Calculated properties

We ran r2SCAN on cleavage fracture on a (111) plane decorated with Ag_Rh substitutional defects in Rh in Fm-3m, No. 225 (Γ_Ag = 4.0 nm⁻² (1 per 4 primitive 2D cells), cell charge q = 0, cleaved between atomic planes spaced by 2.19 Å) (remark: r2SCAN probably overstates the clean faces' magnetism) and found that its traction (at a rigid opening of 0.25 Å) is 25.7 GPa, its traction (at a rigid opening of 0.45 Å) is 30.1 GPa, its traction (at a rigid opening of 0.65 Å) is 28.3 GPa, its traction (at a rigid opening of 0.9 Å) is 23.4 GPa, its traction (at a rigid opening of 1.4 Å) is 13.3 GPa and its traction (at a rigid opening of 2.2 Å) is 4.47 GPa.